Formula & Case & Theory & Remark & Initial-state O 1s binding-energy shift (relative to its element's mean in the defect-free film) [eV] & Initial-state O 1s binding-energy shift (relative to the same atom without the defect) [eV] \\
\hline
amorphous ternary oxide containing indium and gallium in a mole ratio of 1 to 5 & O atom (bonded to 3 Ga; 2.67 Å from the defect) at an O vacancy (charge +2; the missing O was bonded to 3 Ga; nearest metals Ga at 2.2 Å, Ga at 2.3 Å, Ga at 2.3 Å, Ga at 3.4 Å and In at 3.4 Å) & r²SCAN & not checked against measurements; a learned potential made the glass; without the cell's charged background, about 0.2 eV higher per unit of positive charge; with the core hole its sign may differ & 1.05 & 0.45 \\